Computed values

Within HSE06, the niobium–vacancy complex (Nb_Ti–V_Ti) in anatase TiO2 in No. 141 (remark: the host may rearrange around Nb_Ti–v_Ti(+2); the host may rearrange around Nb_Ti–v_Ti(+1)) is found to have a transition level above valence band (+2/+1) of 0.87 eV and a transition level below conduction band (+2/+1) of 2.77 eV.
The lanthanum–copper complex (La_Al–Cu_i) in alpha-Al2O3 was studied in PBE0 (remark: the host may rearrange around La_Al–Cu_i(-1); the host may rearrange around Cu_i(-1)), where its binding energy (positive if they attract) (La_Al(0) + Cu_i(-1) → La_Al–Cu_i(-1)) equals 0.75 eV.
When Cr (Im-3m) is measured, the work function is 4.6 eV (average value). Within r2SCAN, the delta-Cr (1 1 0) surface (Cr-terminated, with Cr beneath) is found to have a work function of 4.43 eV.
Within r²SCAN with HSE06 band edges, N on Se's site in Mg2GeSe4 in Pnma (site 4c at 0.07 0.25 0.75) (remark: further charges may be stable) is found to have a unpaired electrons (charge 0) of 1 and a unpaired electrons (charge -1) of 0.00.
Within HSE06, F on O's site next to Mg on Hf's site in monoclinic HfO2 in P21/c (remark: shallow levels aren't counted) is found to have a lowest stable charge of -1 e.
Within r²SCAN+rVV10, the Cd4Te3Se (11-20) surface in No. 160 (Cd4Te3Se-terminated, with Cd4Te3Se beneath, from the bulk band edges) is found to have an electron affinity of 4.72 eV.
Within r²SCAN+rVV10, the (0 0 1) facet of NbV3O10 (niobium vanadium oxide) in No. 115 (terminated by 2 O, with 3 O beneath) is found to have an outer atoms move out from slab middle (O) of 0.06 Å.
Within r²SCAN+rVV10, the (101) surface of BiSbS3 in Pnma (ending in S over S, from the bulk band edges) is found to have an ionization energy of 6.23 eV.
The (0 1 0) facet of Mn3Si (manganese silicide) in No. 59 (terminated by a half layer of Mn, with MnSi beneath) was studied in r2SCAN, where its outer atoms move out from slab middle (Mn) equals 0.07 Å.
Within DD-RSH-CAM, H on O's site in Dy2O3 in Ia-3 (remark: further charges may be stable; 4f levels left out) is found to have a transition level above valence band (+1/-1) of 5.92 eV and a transition level below conduction band (+1/-1) of 0.99 eV.
The (1 0 0) facet of Sr2IrO5 (strontium iridium oxide) in No. 62 (terminated by SrO2 (out of SrIrO2), with O, Ir (out of SrIrO2) and O beneath) was studied in r2SCAN, where its outer atoms move out from slab middle (Sr) equals -0.26 Å and its outer atoms move out from slab middle (O) equals -0.24 Å.
Within r²SCAN with HSE06 band edges, a fluorine substitutional on oxygen in CuSrSbOSe2 in No. 11 is found to have a zero phonon line (hole capture at charge 0) of 1.16 eV, a relaxation energy (hole capture at charge 0) of 0.39 eV, a mean phonon energy (hole capture at charge 0) of 16 meV, a lower bound on the Huang Rhys factor (hole capture at charge 0) of 24.0, a classical barrier to nonradiative capture (hole capture at charge 0) of 0.38 eV and an emission peak if radiative (hole capture at charge 0) of 0.77 eV.